amorphous SiO₂ with a surface Si-CH₃ density of 4.1 nm⁻², etch step (*O)3Si(CH3) + HF(g) + HF(g) → (*O)2SiF(CH3) + *OH + HF(g) (HF breaking the Si-O back bond, with a second HF as the proton's relay), initial d(Si-O) = 1.61, 1.64, 1.66 Å and d(Si-C) = 1.84 Å at the reacting Si, 1.66 Å bond broken, cell area 1.45 nm² | HSE06-D3(BJ)//r²SCAN+rVV10 (remark: r2SCAN+rVV10 missed its lab check on barriers; may include the release of crowding strain; one patch of a glass that a learned potential made; one site of one small amorphous model) | Ea (from the adsorbed state): 1.16 eV | ΔETS vs. isolated reactants: 0.29 eV | reverse barrier height measured from the adsorbed product state: 2.20 eV